Computed values

Q: What does HSE06-D3(BJ)//r2SCAN+rVV10 with a CCSD(T) cluster correction give for the etch step (*O)2SiCl2 + HCl(g) + H2O(g) → (*O)SiCl3 + *OH + H2O(g) (HCl breaking the Si-O back bond, with H2O as the proton's relay; once the site has reacted with 1 HCl) on amorphous SiO2 with 4.1 OH per nm² (at the Si that starts bonded to O at 1.60, O at 1.61, Cl at 2.02 and Cl at 2.04 Å, whose 1.61 Å bond breaks, 1.45 nm² cell) (remark: not checked against measurements; a proton is already shared or passed in the adsorbed state; one patch of a glass that a learned potential made; one site of one small amorphous model; the surface is metastable, as it has a lower form)?
A: The co-adsorption energy of both molecules before reaction (negative if bound) is -0.99 eV.

Q: What does HSE06-D3(BJ)//r2SCAN+rVV10 with a CCSD(T) cluster correction give for the etch step (*N)2(*NH)SiF + HF(g) + H2O(g) → (*N)2SiF2···*NH2 + H2O(g) (HF adding across the Si-N back bond (to *NH), with H2O as the proton's relay; biaxially strained by -4%) on β-Si3N4(0001) with surface group densities of 6.0 nm⁻² for NH2 and 6.0 nm⁻² for NH (1.38 nm² cell) (remark: not checked against measurements)?
A: The co-adsorption energy of both molecules before reaction (negative if bound) is -1.33 eV.

Task: estimate the HSE06-D3(BJ)//r2SCAN+rVV10 with a ωB97M-V cluster correction result for the etch step (*Ge)GeH2F + HF(g) + H2O(g) → *GeH + GeH2F2(g) + H2O(g) (HF breaking the last Ge-Ge back bond, with H2O as the proton's relay) on slab of Ge(111) whose top-layer atoms are each capped with one H (1.25 nm² cell) (remark: not checked against measurements).
Answer: co-adsorption energy of both molecules before reaction (negative if bound) -0.86 eV, reaction energy (from the separated reactants to the separated products) -0.01 eV, reaction energy (from the separated reactants to the adsorbed products, before desorption) -0.56 eV and desorption energy of both gaseous products 0.55 eV